First-principles data

At the DFT (LDA) level, CrPdOSe (space group Pm) shows a density of states within about 0.4 eV of the Fermi level of 0.650 states/eV per atom and a largest spin moment on one atom of 1.716 μB. At the DFT-r2SCAN level, Si2GeC (space group P1) shows a density of states within about 0.4 eV of the Fermi level of 0.047 states/eV per atom. At the DFT-PBE level, Ge4Si5C5 (space group Cm) (uniaxially strained by -3.6% along [100]) shows a density of states within about 0.4 eV of the Fermi level of 0.139 states/eV per atom. At the rev-vdW-DF2 level, Pb3C2Ge (space group P3m1) shows a density of states within about 0.4 eV of the Fermi level of 0.369 states/eV per atom. At the r2SCAN+rVV10 level, PtCo7Ge7Si (space group Cm) (-3% biaxial strain parallel to (010)) (remark: doubtful) shows a density of states within about 0.4 eV of the Fermi level of 0.573 states/eV per atom. At the DFT (LDA) level, tungsten triselenide (space group P6/mmm) shows a density of states within about 0.4 eV of the Fermi level of 0.760 states/eV per atom, a shear modulus (Hill average) of 32.55 GPa, a Young's modulus (Hill average) of 83.35 GPa, an elastic constant C11 of 128.9 GPa, an elastic constant C12 of 32.55 GPa and an elastic constant C13 of 20.19 GPa. According to PBE+D3(BJ), VWMo2S8 (space group P-6m2) has a density of states within about 0.4 eV of the Fermi level of 0.154 states/eV per atom, a spin polarisation near the Fermi level of -23.48 % and a largest spin moment on one atom of 0.718 μB. According to DFT-PBEsol, PbSi2CGe2 (space group P3m1) (using the SnSi2CGe2 cell parameters) has a density of states within about 0.4 eV of the Fermi level of 0.202 states/eV per atom. At the rVV10+SOC level, W2ZrN3 (space group P3m1) (on the lattice of W2MoN3) shows a density of states within about 0.4 eV of the Fermi level of 0.474 states/eV per atom. At the DFT-PBE level, Ta4Nb3C7 (space group R-3m) (-1% biaxial strain parallel to (0001)) shows a density of states within about 0.4 eV of the Fermi level of 0.334 states/eV per atom, an energy relative to the unstrained cell of 4.374 meV/atom and a mean in-plane stress, positive in tension of -6.345 GPa. At the revTPSS level, RuCo3Si8 (space group C2/m) shows a density of states within about 0.4 eV of the Fermi level of 0.395 states/eV per atom. According to optB86b-vdW, Sn4S3Se2Te3 (space group Pm) (uniaxially strained by -1.2% along [010]) has a density of states within about 0.4 eV of the Fermi level of 0.304 states/eV per atom. At the DFT-PBE level, TaWCrC (space group P-3m1) (P-3m1 order with 0% unlike pairs) shows a density of states within about 0.4 eV of the Fermi level of 0.781 states/eV per atom. According to DFT (LDA), V4Ni4SnSi3 (space group P-43m) has a density of states within about 0.4 eV of the Fermi level of 0.998 states/eV per atom, a spin polarisation near the Fermi level of 61.49 % and a largest spin moment on one atom of 0.960 μB. According to DFT-PBEsol, iron carbide (space group Pnma) (biaxially strained by -2.4% in the (001) plane, cell otherwise fixed) has a density of states within about 0.4 eV of the Fermi level of 1.101 states/eV per atom, a spin polarisation near the Fermi level of 3.72 %, a largest spin moment on one atom of 1.594 μB and a mean in-plane stress, positive in tension of -14.01 GPa. According to DFT-PBEsol, Mg3Cu2O4Cl2 (space group I4/mmm) (at 3 GPa) has a density of states within about 0.4 eV of the Fermi level of 0.147 states/eV per atom.